PBEsol ΔSCF on r²SCAN+rVV10 geometries run on clean m-HfO2(001), C atom (bonded to 3 H and N; one of 8 alike) of intact adsorbed Hf(NMe2)4, coverage 0.95 per nm² (remark: its lab check passed, but had no case like this; the surface is metastable, as it has a lower form; partly dissociated, with a bond stretched by over 18%; includes a rearrangement of the slab) finished: core-level C 1s binding energy (from the vacuum level of the adsorbate-free surface, calibrated to one measured line) = 290.37 eV
HSE06 ΔSCF on r²SCAN+rVV10 geometries run on α-cristobalite SiO2(101) with 4.9 single silanols per nm², C atom (in CH4Al; bonded to 3 H and Al) of the adsorbed product of the step O-AlMe(OiPr)* → O-AlHMe* + Me2C=O (earlier: AlMe2(OiPr) monomer binds at O-H and loses Me as CH4), coverage 0.61 per nm² (remark: its lab check passed, but had no case like this; the product may have lower forms) finished: core-level C 1s binding energy (from the vacuum level of the adsorbate-free surface, calibrated to one measured line) = 288.97 eV
r²SCAN ΔSCF on r²SCAN+rVV10 geometries run on distorted, bare (100) slab of cubic TaN, C atom (bonded to 3 H and Al, and to Ta of the surface) of intact adsorbed AlMe2Cl, coverage 0.65 per nm² (remark: its lab check passed, but had no case like this; the thin slab distorts; the surface is metastable, as it has a lower form; the slab is probably too thin, so it may be 0.4 eV off) finished: core-level C 1s binding energy (from the Fermi level, calibrated to one measured line) = 284.65 eV
HSE06 ΔSCF on r²SCAN+rVV10 geometries run on AlN(10-10) with one NH2 adsorbed at each top-layer Al site and one H at each top-layer N site, C atom (bonded to 3 H and Al; C-Al 1.97 Å) of intact adsorbed AlMe3, coverage 1.08 per nm² (remark: its lab check passed, but had no case like this) finished: core-level C 1s binding energy (from the vacuum level of the adsorbate-free surface, calibrated to one measured line) = 287.06 eV
PBEsol ΔSCF on r²SCAN+rVV10 geometries run on clean Cu(111) surface, C atom (in CH3; bonded to 3 H, and to Cu of the surface) of the adsorbed product of the step AlMe* → Al* + Me* (earlier: AlMe3 monomer dissociates at its bond to Me, then the fragment gives Me to the face), coverage 1.14 per nm² (remark: its lab check passed, but had no case like this; the product may have lower forms) finished: core-level C 1s binding energy (from the Fermi level, calibrated to one measured line) = 282.68 eV
r²SCAN ΔSCF on r²SCAN+rVV10 geometries run on hydroxylated h-La2O3(0001) with 10.0 OH nm⁻², C atom (in C6H18N3Ti; bonded to 3 H and N; one of 6 alike) of the adsorbed product of the step O-H* + Ti(NMe2)4 → O-Ti(NMe2)3* + HNMe2, coverage 0.83 per nm² (remark: its lab check passed, but had no case like this; one of several forms of this termination; the surface is metastable, as it has a lower form; the product may have lower forms; a little less sure, as it converged slowly) finished: core-level C 1s binding energy (from the vacuum level of the adsorbate-free surface, calibrated to one measured line) = 289.30 eV
r²SCAN ΔSCF on r²SCAN+rVV10 geometries run on bare β-Si3N4(0001), C atom (in C8H12Pt; bonded to H and 2 C, and to Si of the surface) of reacted Pt(MeCp)Me3 (split into C9H15Pt (on N and Si) and H (on N)), coverage 0.67 per nm² (remark: its lab check passed, but had no case like this; the surface is metastable, as it has a lower form; other products may be lower) finished: core-level C 1s binding energy (from the vacuum level of the adsorbate-free surface, calibrated to one measured line) = 289.83 eV
HSE06 ΔSCF on r²SCAN+rVV10 geometries run on TiO2(110) (rutile, clean surface), C atom (in C2H3O2; bonded to 3 H and C) of reacted acetic acid (split into C2H3O2 (on Ti) and H (on O)), coverage 0.87 per nm² (remark: other products may be lower) finished: core-level C 1s binding energy (from the vacuum level of the adsorbate-free surface, calibrated to one measured line) = 291.32 eV
HSE06 ΔSCF on r²SCAN+rVV10 geometries run on clean m-ZrO2(-111), C atom (in C2H6N; bonded to 3 H and N; C-N 1.44 Å; one of 3 alike) of the adsorbed product of the step Hf(NMe2)3* → Hf(NMe2)2* + NMe2* (earlier: Hf(NMe2)4 dissociates at its bond to NMe2), coverage 0.75 per nm² (remark: its lab check passed, but had no case like this; the product may have lower forms) finished: core-level C 1s binding energy (from the vacuum level of the adsorbate-free surface, calibrated to one measured line) = 290.20 eV
PBEsol ΔSCF on r²SCAN+rVV10 geometries run on clean (100)-oriented TiN surface, C atom (in C6H14N; bonded to H, N and 2 C; one of 2 alike) of the adsorbed product of the step SiH3* → SiH2* + H* (earlier: SiH3(NiPr2) dissociates at its bond to NiPr2), coverage 0.86 per nm² (remark: its lab check passed, but had no case like this; the product may have lower forms; the hole is probably overscreened in this small cell) finished: core-level C 1s binding energy (from the Fermi level, calibrated to one measured line) = 286.21 eV
RPBE ΔSCF on r²SCAN+rVV10 geometries run on bare, unpassivated (001) surface of the C54 polymorph of TiSi2, C atom (bonded to H and 2 C, and to Ti of the surface) of intact adsorbed RuCp2, coverage 0.64 per nm² (remark: its lab check passed, but had no case like this; the thin slab distorts; the surface is metastable, as it has a lower form; partly dissociated, with a bond stretched by over 18%; a bond of the surface opens) finished: core-level C 1s binding energy (from the Fermi level, calibrated to one measured line) = 283.68 eV
HSE06 ΔSCF on r²SCAN+rVV10 geometries run on pristine (0001) facet of α-phase Al2O3, C atom (bonded to 3 H and C; C-C 1.52 Å; one of 8 alike) of intact adsorbed Ta(NtBu)(NEt2)3, coverage 0.73 per nm² (remark: its lab check passed, but had no case like this; partly dissociated, with a bond stretched by over 18%) finished: core-level C 1s binding energy (from the vacuum level of the adsorbate-free surface, calibrated to one measured line) = 289.80 eV
RPBE ΔSCF on r²SCAN+rVV10 geometries run on clean Pt(111) surface, C atom (in C4H10AlO; bonded to H, O and 2 C) of the adsorbed product of the step AlMe2(OiPr) → AlMe(OiPr)* + Me*, coverage 0.94 per nm² (remark: its lab check passed, but had no case like this; the program warned about the relaxation's electronic state; the product may have lower forms) finished: core-level C 1s binding energy (from the Fermi level, calibrated to one measured line) = 285.44 eV
r²SCAN ΔSCF on r²SCAN+rVV10 geometries run on OH-terminated amorphous InGaZnO4 (6.9 OH nm⁻²), C atom (bonded to 3 H and C) of intact adsorbed Pt(MeCp)Me3, coverage 0.86 per nm² (remark: its lab check passed, but had no case like this; one small patch, and a learned potential made the glass; the surface is metastable, as it has a lower form; partly dissociated, with a bond stretched by over 18%; a bond of the surface opens) finished: core-level C 1s binding energy (from the vacuum level of the adsorbate-free surface, calibrated to one measured line) = 289.71 eV
r²SCAN ΔSCF on r²SCAN+rVV10 geometries run on (2×2)-O/Ru(0001) (0.25 ML, hcp hollow), C atom (in C4H11NSi; bonded to 2 H, N and C; one of 2 alike) of reacted SiH3(NEt2) (split into C4H11NSi (on O and Ru) and 2 × H (on Ru)), coverage 0.99 per nm² (remark: its lab check passed, but had no case like this; other products may be lower) finished: core-level C 1s binding energy (from the Fermi level, calibrated to one measured line) = 285.33 eV
PBEsol ΔSCF on r²SCAN+rVV10 geometries run on clean (110)-oriented InP surface, C atom (in C2H6Al; bonded to 3 H and Al; C-Al 1.95 Å) of the adsorbed product of the step AlMe3 → AlMe2* + Me*, coverage 0.68 per nm² (remark: its lab check passed, but had no case like this; the product may have lower forms) finished: core-level C 1s binding energy (from the vacuum level of the adsorbate-free surface, calibrated to one measured line) = 288.35 eV
PBEsol ΔSCF on r²SCAN+rVV10 geometries run on bare Ta(110), C atom (in C4O4W; bonded to O and W, and to 3 Ta of the surface; C-O 1.40 Å, C-W 2.26 Å, C-surface Ta 2.10 to 2.38 Å; one of 2 alike) of the adsorbed product of the step W(CO)5* → W(CO)4* + CO* (earlier: W(CO)6 dissociates at its bond to CO), coverage 0.81 per nm² (remark: its lab check passed, but had no case like this; the product may have lower forms) finished: core-level C 1s binding energy (from the Fermi level, calibrated to one measured line) = 284.67 eV
r²SCAN ΔSCF on r²SCAN+rVV10 geometries run on amorphous Ta2O5 with 4.7 OH per nm², C atom (in C2H3O2; bonded to 3 H and C) of reacted acetic acid (split into C2H3O2 (on Ta) and H (on O)), coverage 0.79 per nm² (remark: its lab check passed, but had no case like this; one small patch, and a learned potential made the glass; the surface is metastable, as it has a lower form; other products may be lower) finished: core-level C 1s binding energy (from the vacuum level of the adsorbate-free surface, calibrated to one measured line) = 289.53 eV
HSE06 ΔSCF on r²SCAN+rVV10 geometries run on H-capped Si(111) with H bonded 1:1 to the top-layer Si atoms, C atom (in CH3; bonded to 3 H, and to Si of the surface) of reacted CH2 (turned into CH3 (with H from the slab, on Si)), coverage 0.87 per nm² (remark: other products may be lower) finished: core-level C 1s binding energy (from the vacuum level of the adsorbate-free surface, calibrated to one measured line) = 288.75 eV
HSE06 ΔSCF on r²SCAN+rVV10 geometries run on OH-terminated GaN(0001) with H2O replacing OH on one in four of the top Ga atoms, C atom (in C5H16NSi, which has no bond to the surface; bonded to 3 H and Si; C-Si 1.85 Å; one of 2 alike) of reacted SiMe3(NMe2) (turned into C5H16NSi (with H from the slab, with no bond to the surface)), coverage 0.95 per nm² (remark: its lab check passed, but had no case like this; the slab has an unscreened polarization field; the surface is metastable, as it has a lower form; the slab's own field lowers the top's lines by roughly 0.2 eV against the substrate's; other products may be lower) finished: core-level C 1s binding energy (from the vacuum level of the adsorbate-free surface, calibrated to one measured line) = 290.08 eV
r²SCAN ΔSCF on r²SCAN+rVV10 geometries run on clean Mo(110) surface, C atom (bonded to 3 H and C; one of 3 alike) of intact adsorbed tBuOH, coverage 0.89 per nm² (remark: its lab check passed, but had no case like this) finished: core-level C 1s binding energy (from the Fermi level, calibrated to one measured line) = 284.94 eV
PBEsol ΔSCF on r²SCAN+rVV10 geometries run on bare Pd(111), C atom (bonded to O and 2 C, and to Pd of the surface; C-O 1.32 Å, C-C 1.46 to 1.51 Å, C-surface Pd 2.19 Å) of intact adsorbed acetylacetone (enol), coverage 0.95 per nm² (remark: its lab check passed, but had no case like this) finished: core-level C 1s binding energy (from the Fermi level, calibrated to one measured line) = 285.60 eV
r²SCAN ΔSCF on r²SCAN+rVV10 geometries run on bare Ge(100) in the p(2×2) buckled-dimer reconstruction, C atom (bonded to H, 2 C and Ru; C-C 1.42 to 1.44 Å, C-Ru 2.20 Å; one of 4 alike) of intact adsorbed Ru(EtCp)2, coverage 0.78 per nm² (remark: its lab check passed, but had no case like this; partly dissociated, with a bond stretched by over 18%) finished: core-level C 1s binding energy (from the vacuum level of the adsorbate-free surface, calibrated to one measured line) = 289.92 eV
HSE06 ΔSCF on r²SCAN+rVV10 geometries run on bare (010) face of beta-Ga2O3, C atom (in C4H10AlO; bonded to 3 H and C; 3.2 Å above the adsorbate-free surface's top heavy atom) of reacted AlMe2(OiPr) (split into C4H10AlO (on Ga and O) and CH3 (on Ga)), coverage 0.73 per nm² (remark: its lab check passed, but had no case like this; the surface is metastable, as it has a lower form; other products may be lower) finished: core-level C 1s binding energy (from the vacuum level of the adsorbate-free surface, calibrated to one measured line) = 289.94 eV